Computed values

We ran r²SCAN on Ba₇O₁₂ [I4mm] and found that its calculated density is 5.58 g/cc and its energy of cohesion is 4.75 eV atom⁻¹.

When InNbI6 [R-3] is calculated with r²SCAN+rVV10, the calculated density is 5.57 g/cc, the energy relative to the most stable decomposition products is 96 meV per atom and the energy of cohesion is 2.79 eV atom⁻¹.

When LuK₃Br₆ [R3] is calculated with r²SCAN+rVV10, the V/N is 36 Å³ per atom.

When Cu₅Ba₂O₆Br₂ [Imm2] is calculated with r²SCAN+rVV10, the ΔEf is -1.4 eV atom⁻¹.

We ran r²SCAN on ZrNiF₆ [R3̄] and found that its ΔEf is -3.4 eV atom⁻¹.

We ran r²SCAN on KBC4N4 [I41/a] and found that its theoretical band gap Eg is 6.7 eV.

We ran r²SCAN0 on LiCl [Pa-3] and found that its theoretical band gap Eg is 8.0 eV. When LiCl (NaCl structure, Fm-3m) is measured, the band gap is 9.5 eV (approximate value).

We ran r²SCAN on NbTlTe₂ [P3̄m1] and found that its magnetization M is 0.0 μB/atom.

When Ta₆Ni₂C₃S₆ [P3̄m1] is calculated with a learned potential, which relaxed it where DFT didn't, the volume of the structure optimised with an ML potential alone is 14.46 Å³ per atom, the energy of formation from structural optimisation using only a machine-learning force field is -0.929 eV atom⁻¹ and the ML-potential energy above competing phases at the potential's own optimised structure is 22 meV per atom.

We ran r²SCAN on ordered Na₀.₅Li₀.₅BaH₃ [Pmmn] and found that its ΔEf is -0.5 eV atom⁻¹.

We ran PBE on Na₄SiS₄ [P4₂/nmc] and found that its calculated density is 2.05 g/cc, its energy relative to the most stable decomposition products is -39 meV per atom and its energy of cohesion is 3.43 eV atom⁻¹.

We ran r²SCAN on Eu2(SO4)3 [C2] and found that its ΔEf is -2.1 eV atom⁻¹.

When Co₂BO₆C [P1̄] is calculated with r²SCAN, the V/N is 9 Å³ per atom.

When NaSr2LaSe4 [I4/mmm] is calculated with r²SCAN, the calculated density is 4.56 g/cc and the energy of cohesion is 4.53 eV atom⁻¹.

When CsOH [P4mm] is calculated with r²SCAN+rVV10, the calculated density is 4.59 g/cc, the energy relative to the most stable decomposition products is 49 meV per atom and the energy of cohesion is 3.41 eV atom⁻¹.

We ran PBE on Sn₄AgRb₃ [Pmmn] and found that its ΔEf is -0.3 eV atom⁻¹.

We ran r²SCAN on GaCuTi [P6₃/mmc] and found that its K0 is 136 GPa.

When Ca₃BaLiC₆N₃ [R3m] is calculated with r²SCAN, the calculated density is 3.26 g/cc and the energy of cohesion is 5.59 eV atom⁻¹.

When SnCsBr₃ [P2₁/c] is calculated with r²SCAN+rVV10, the magnetization M is 0.0 μB/atom.

We ran HSE06 on CoSr₂O₃Cl [I4mm] and found that its magnetization M is 0.0 μB/atom.

We ran PBE on SnPd₂La₂ [P4/mbm] and found that its ΔEf is -0.9 eV atom⁻¹.

When BaSr2CdSi2O8 [P-3] is calculated with HSE06, the theoretical Eg^dir is 5.76 eV, the calculated density is 5.09 g/cc and the energy relative to the most stable decomposition products is 23 meV per atom.

When ReMn₃O₆ [Pc] is calculated with r²SCAN, the V/N is 11 Å³ per atom.

When TlYb₃C [Pm3̄m] is calculated with r²SCAN, the maximum on-site magnetic moment is 0.41 μB, the volume magnetization μ0M is 0.21 T, the magnitude of the spin polarization at the Fermi level is 72 % and the energy of the lowest non-ferromagnetic order relative to the ferromagnetic state is 8 meV per magnetic atom.